Simulation summary

We ran r2SCAN on Pr4Mg3Rh2 (P2/m) (remark: −0.81 eV and −0.83 eV on other faces) and found that its atomic hydrogen adsorption energy minus CH3 adsorption energy from the r²SCAN meta-GGA is -1.05 eV.